[GGA-PBEsol] Al₃Cu₂Ni [Imma]: density of states within about 0.4 eV of the Fermi level = 0.294 states/eV per atom, shear modulus (Hill average) = 70.80 GPa, Young's modulus (Hill average) = 178.6 GPa, highest zone-centre vibration of the computed cell = 373.0 cm⁻¹, energy of mixing from AlCu and AlNi in the P6/mmm structure = -15.92 meV/atom, Poisson's ratio (Hill average) = 0.262
[r²SCAN] Mg₂Sc₂Cu [I4/mmm]: density of states within about 0.4 eV of the Fermi level = 0.778 states/eV per atom